DFT results

| Compound | Space group | Method | Result |
|---|---|---|---|
| Ga3Pd2 | P-3m1, no. 164 | DFT (PBEsol) | lowest optical phonon at the zone centre (negative if imaginary) 100.1 cm⁻¹ |
| ordered Sc0.5In0.5N | R3m, no. 160 | LMBJ | mean electron effective mass 0.29 electron masses |